a free-standing (-111) film of 3 cation layers cut from monoclinic (P21/c) ZrO2, with 4 H2O taken up on each face per 44 Å² cell / r2SCAN+rVV10 (remark: not checked against measurements; some molecules are loosely bound and turn easily; sensitive to the arrangement of H) / cation sublattice layer spacing L1–L2 (L1 at the face with the higher vacuum level E_vac) 3.157 Å / cation sublattice layer spacing L2–L3 (L1 at the face with the higher vacuum level E_vac) 3.155 Å
unsupported 4-cation-layer Hf0.5Zr0.5O2 (110) slab cleaved from the tetragonal P42/nmc phase, Miller indices refer to a 3.6 × 3.6 × 5.2 Å cell, alternating Hf and Zr planes, clean surfaces, symmetry-constrained / r2SCAN+rVV10 (remark: not checked against measurements; keeps its phase only while its symmetry is held) / d_1,2 (cation layers numbered from the surface, mean of both surfaces) 2.608 Å / d_2,3 (cation layers numbered from the surface, mean of both surfaces) 2.567 Å
unsupported 16-cation-layer HfO2 (112) slab cleaved from the tetragonal P42/nmc phase, indexed with a = 3.6 Å, b = 3.6 Å, c = 5.2 Å, no adsorbates, symmetry imposed / r2SCAN+rVV10 (remark: not checked against measurements; keeps its phase only while its symmetry is held) / d_1,2 (cation layers numbered from the surface, mean of both surfaces) 1.361 Å / d_2,3 (cation layers numbered from the surface, mean of both surfaces) 2.083 Å / d_3,4 (cation layers numbered from the surface, mean of both surfaces) 1.683 Å / d_4,5 (cation layers numbered from the surface, mean of both surfaces) 1.846 Å / d_5,6 (cation layers numbered from the surface, mean of both surfaces) 1.791 Å / d_6,7 (cation layers numbered from the surface, mean of both surfaces) 1.805 Å